Compound & Space group & System & Functional & Remark & Result & expt. \\
\hline
Al$_2$BNP$_2$ & Cm & - & SevenNet-l3i5 (machine-learned potential) & - & formation energy -0.62 eV/atom & - \\
HfZr3Si2C6 & P3m1 & - & PBEsol & - & volume 14.1 Å³/atom & - \\
NiO$_6$SSr & P312 & -0.5% isotropic strain within the (0001) plane & HSE06 & - & electron effective mass 2.94 m_e & - \\
Sr2IrO4 & I4/mmm & - & r2SCAN & - & formation energy -2.18 eV/atom & - \\
hexagonal lithium iodate & - & +1% [0001] uniaxial strain & PBEsol & - & lattice constant a 5.399 Å; lattice constant c 5.113 Å; density 4.679 g/cm³; mean distance to the nearest neighbour 1.881 Å; shortest distance from I to its first shell of neighbours 1.833 Å; longest distance from I to its first shell of neighbours 1.833 Å & unstrained LiIO3 (hexagonal, P63): density 4.487 g/cm³; unstrained LiIO3 (α, P63): a = 5.481, c = 5.171 Å (single crystal) \\
cubic LAO & Pm$\bar{3}$m & biaxially strained by +2% in the (001) plane, cell otherwise fixed & PBEsol & - & computed band gap 3.20 eV & unstrained LaAlO3 (perovskite, R-3c): band gap 5.6 eV \\
LaOs$_2$Zn$_2$C (lanthanum osmium zinc carbide) & P4/mmm & - & LDA & - & computed band gap 0.00 eV & - \\
As$_3$Ga$_3$In$_2$Sb$_2$ & R3m & - & r2SCAN & - & density 5.465 g/cm³; mean distance to the nearest neighbour 2.560 Å; lattice constant a 4.264 Å; lattice constant c 52.51 Å; mean distance from the As site to its 4 nearest neighbours 2.569 Å & - \\
Ti$_2$AlC (titanium aluminum carbide) & R3m & - & r2SCAN & - & volume 13.9 Å³/atom & - \\
CuPt & Pmma & - & r2SCAN+SOC & - & density of states within about 0.2 eV of the Fermi level 0.699 states/eV per atom & - \\
CuCdAlSe$_3$ (copper cadmium aluminum selenide) & Cm & - & revTPSS & doubtful: it includes the strain energy of another functional's geometry & formation energy -0.54 eV/atom & - \\
Sc-Pt-Cu compound ScPt$_2$Cu & P4/mmm & - & r2SCAN & - & formation energy -0.96 eV/atom & - \\
ErIrSi$_3$ (erbium iridium silicide) & I4mm & - & PBEsol+SOC & - & density of states within about 0.2 eV of the Fermi level 1.348 states/eV per atom; largest spin moment on one atom 2.353 μB; largest orbital moment on one atom, in size 3.600 μB & - \\
Y3NiLiCuAl3 & P-62c & +2.4% biaxial strain in the (0001) plane, other dimensions held & r2SCAN & - & density of states within about 0.4 eV of the Fermi level 0.733 states/eV per atom; energy relative to the unstrained cell 10.91 meV/atom; mean in-plane stress, positive in tension 3.490 GPa & - \\
Zr-Mo-Mn compound ZrMo$_2$Mn & F$\bar{4}$3m & - & PET-OMat-S (machine-learned potential) & - & formation energy 0.01 eV/atom & - \\
CaZnGe (calcium zinc germanide) & P6$_3$/mmc & - & r2SCAN & - & density of states within about 0.2 eV of the Fermi level 0.189 states/eV per atom & - \\
Sc2Zr6AsP3 & Amm2 & - & TM & doubtful: it includes the strain energy of another functional's geometry & formation energy -1.07 eV/atom & - \\
Co-Ni-Cu compound Co$_2$Ni$_2$Cu & R3m & - & PBEsol & - & density of states within about 0.2 eV of the Fermi level 1.081 states/eV per atom; spin polarisation near the Fermi level -69.59 %; largest spin moment on one atom 1.619 μB & - \\
BaBiCaO$_6$Sn & F$\bar{4}$3m & - & PBEsol & - & volume 14.9 Å³/atom & - \\
MgV2O5 & Cmcm & +2.4% uniaxial strain along [001] & HSE12 & - & largest spin moment on one atom 1.040 μB & - \\
C$_8$H$_7$BrO$_2$Ru & P$\bar{1}$ & - & r2SCAN+D3(BJ) & doubtful & electron effective mass 2.57 m_e & - \\
U-Cd compound UCd & P4/mmm & - & PBEsol & - & computed band gap 0.00 eV & - \\
cubic NaTlGeF6 & F-43m & - & PET-MAD-S 1.6 (machine-learned potential) & - & lowest optical phonon at the zone centre (negative if imaginary) 73.92 cm⁻¹ & - \\
VWO$_5$ (vanadium tungsten oxide) & Cm & - & HSE06 & - & computed band gap 1.59 eV & - \\